Calculated properties

gaseous PtHMe(cod), name: (1,5-cyclooctadiene)hydrido(methyl)platinum
functional: ωB97X-D3(BJ)
E_ZPE: 6.253 eV

gaseous AlMe2(NC4H8), name: dimethyl(pyrrolidino)aluminium
functional: ωB97X-D3(BJ)
E_ZPE: 5.219 eV